{"formula": "LaZn₃N₃ (lanthanum zinc nitride)", "sg": "P6₃/mmc", "case": "Al atom occupying a Zn lattice site (AlZn) (4-fold site), 1/18 substitution", "xc": "DD-r2SCANH", "remark": "doubtful", "net spin moment of the cell [μB]": 0.999}
{"formula": "BaIr₂BAs(100) slab", "sg": "I4mm", "case": "d_slab = 9.9 Å", "xc": "r2SCAN", "surface energy [J/m²]": 1.25}
{"formula": "Au₂AgTe₄ (gold silver telluride)", "sg": "C2/c", "case": "neutral Au antisite on the Ag site (AuAg), 28 atoms per supercell, pure elements as reference", "xc": "r2SCAN+D3(BJ)", "remark": "doubtful: it includes the strain energy of another functional's geometry", "formation energy [eV]": -0.05}
{"formula": "NaLi₂BiBr₆ (sodium lithium bismuth bromide)", "sg": "R3", "case": "neutral Bi antisite on the Li site (BiLi) (site 1 of 2), 40 atoms per supercell, pure elements as reference", "xc": "vdW-DF3-opt1", "remark": "doubtful: it includes the strain energy of another functional's geometry", "formation energy [eV]": 3.80}
{"formula": "Cu-Zn compound Cu₄Zn₃", "sg": "I4/mmm", "case": "Ga atom occupying a Zn lattice site (GaZn) (next to 6 Cu and 8 Zn), 1/15 substitution", "xc": "r2SCAN", "substitution energy [eV]": 0.11}
{"formula": "Ni4ZnAl3", "sg": "P4/mmm", "xc": "PBEsol", "bulk modulus [GPa]": 173}
{"formula": "BaOsF₆ (barium osmium fluoride)", "sg": "R3̄", "case": "(112̄0) face, d_slab = 7.5 Å", "xc": "r2SCAN", "electron affinity [eV]": 4.81}
{"formula": "Ti₂IrGe₂ (titanium iridium germanide)", "sg": "C2/m", "xc": "HISS", "density of states within about 0.4 eV of the Fermi level [states/eV per atom]": 0.361}
{"formula": "Sr₅CaAs₄P₂", "sg": "Amm2", "xc": "HSE06", "mean distance from Sr to its 6 nearest neighbours [Å]": 3.151}
{"formula": "Y₃Ge₂Si₂", "sg": "C2/m", "xc": "PBEsol", "volume [Å³ per atom]": 20.6}
{"formula": "LuScCu₂O₂SeS", "sg": "Imm2", "xc": "r2SCAN", "mean electron effective mass [electron masses]": 1.62}
{"formula": "CaAl2O4", "sg": "P21/m", "case": "Ag substituting for Al (site 2 of 2), 1 in 8", "xc": "DSH", "calculated gap between filled and empty levels [eV]": 4.380}
{"formula": "Ca-Ag compound Ca₅Ag", "sg": "C2/m", "case": "neutral Ag vacancy (VAg), calcium-rich, 36 atoms/cell", "xc": "r2SCAN", "formation energy [eV]": 0.40}
{"formula": "ordered In₀.₂₅Ga₀.₂₅Al₀.₅P₀.₅Sb₀.₅(010) slab", "sg": "Cm", "case": "d_slab = 4.1 Å", "xc": "PBEsol+D3(BJ)", "ionization potential [eV]": 5.22}
{"formula": "LaRh₂SbAs(100) slab", "sg": "P4/nmm", "case": "d_slab = 8.8 Å", "xc": "MS1", "work function [eV]": 3.93}
{"formula": "Mg₃BeC₂ (magnesium beryllium carbide)", "sg": "Pn3̄m", "xc": "HSE06", "hole mass (harmonic mean over directions) [m_e]": 0.375}
{"formula": "CsCrVCl6", "sg": "P312", "case": "(11-20) surface, 6.2 Å film", "xc": "HSE06", "ionization potential [eV]": 6.70}
{"formula": "BaCaSi (barium calcium silicide)", "sg": "Pnma", "case": "(010) face, d_slab = 7.5 Å", "xc": "r2SCAN", "electron affinity [eV]": 2.51}
{"formula": "Mg-Rh compound MgRh₂", "case": "(101̄0)-cut slab, approx. thickness 13 Å, In instead of the outermost Mg", "xc": "HSE12s", "work function [eV]": 4.49}
{"formula": "Tl₂ZnSnSe₄ (thallium zinc tin selenide)", "sg": "I4̄2m", "xc": "HSE06", "volume [Å³ per atom]": 28.1}
{"formula": "Sr-Au-Cu compound Sr₃Au₄Cu₂", "sg": "C2/m", "case": "Mn atom occupying a Cu lattice site (MnCu), 1/6 substitution", "xc": "HSE06", "density of states within about 0.4 eV of the Fermi level [states/eV per atom]": 0.346, "spin polarisation near the Fermi level [%]": -2.12, "net spin moment of the cell [μB]": 4.673, "largest spin moment on one atom [μB]": 4.563}
{"formula": "Ta₃CN₂", "sg": "P6̄m2", "case": "H atom occupying a N lattice site (HN) (site 1 of 2), 1/16 substitution", "xc": "HSE06", "density of states within about 0.4 eV of the Fermi level [states/eV per atom]": 0.235}
{"formula": "GeBi₂Se₄", "sg": "R3̄m", "xc": "r2SCAN+rVV10", "lattice constant a [Å]": 4.090, "lattice constant c [Å]": 39.17, "density [g/cm³]": 7.079, "mean distance to the nearest neighbour [Å]": 2.836, "mean spacing of the layers [Å]": 13.06}
{"formula": "LiBa5Nb4O15", "sg": "R-3m", "case": "neutral Nb interstitial, 25-atom cell", "xc": "r2SCAN+rVV10", "density of states within about 0.4 eV of the Fermi level [states/eV per atom]": 0.276}